- Ru4Cr (#87): PBEsol+DMFT highest long-lived on-site d-electron moment in the paramagnetic (PM) phase 0.573 μB, maximum instantaneous local moment of a d shell 2.158 μB, quasiparticle mass enhancement 1.320
- Au2Pt9Mn (#123), under biaxial strain of +1.5% in the (100) plane, other dimensions fixed: PBEsol+DMFT highest long-lived on-site d-electron moment in the paramagnetic (PM) phase 4.076 μB, maximum instantaneous local moment of a d shell 4.171 μB
- HfZrTiN2 (Cm): PBEsol+DMFT highest long-lived on-site d-electron moment in the paramagnetic (PM) phase 0.089 μB, maximum instantaneous local moment of a d shell 1.498 μB, quasiparticle mass enhancement 1.073
- Fe2MgBa3O9 (#164): PBEsol+DMFT highest long-lived on-site d-electron moment in the paramagnetic (PM) phase 2.890 μB, maximum instantaneous local moment of a d shell 3.156 μB
- Cu2Ni3Ag (#164): PBEsol+DMFT highest long-lived on-site d-electron moment in the paramagnetic (PM) phase 0.317 μB, maximum instantaneous local moment of a d shell 1.005 μB, quasiparticle mass enhancement 2.357
- Fe2Cu4InGa (P4/mmm), on the lattice of Fe2Rh4InGa: PBEsol+DMFT highest long-lived on-site d-electron moment in the paramagnetic (PM) phase 2.501 μB, maximum instantaneous local moment of a d shell 2.682 μB
- Ir3RuO8 (Immm), +3% uniaxial strain along [100], other dimensions held: PBEsol+DMFT highest long-lived on-site d-electron moment in the paramagnetic (PM) phase 0.340 μB, maximum instantaneous local moment of a d shell 1.444 μB, quasiparticle mass enhancement 1.135
- Ga2Rh4CrAl (#123): PBEsol+DMFT highest long-lived on-site d-electron moment in the paramagnetic (PM) phase 3.504 μB, maximum instantaneous local moment of a d shell 3.726 μB
- In3NiMn2 (#123), under biaxial strain of +3% in the (110) plane, other dimensions fixed: PBEsol+DMFT highest long-lived on-site d-electron moment in the paramagnetic (PM) phase 3.415 μB, maximum instantaneous local moment of a d shell 3.576 μB
- MnAg2SiSe4 (#82), using the Na2MnSiSe4 cell parameters: PBEsol+DMFT highest long-lived on-site d-electron moment in the paramagnetic (PM) phase 4.827 μB, maximum instantaneous local moment of a d shell 4.845 μB
- Al3Co2 (#164), ε_biax = +2% in the (11-20) plane: PBEsol+DMFT highest long-lived on-site d-electron moment in the paramagnetic (PM) phase 0.189 μB, maximum instantaneous local moment of a d shell 1.343 μB, quasiparticle mass enhancement 1.361
- VHfTaS6 (R-3), R-3 order with 0% unlike pairs: PBEsol+DMFT highest long-lived on-site d-electron moment in the paramagnetic (PM) phase 1.506 μB, maximum instantaneous local moment of a d shell 2.188 μB, quasiparticle mass enhancement 2.483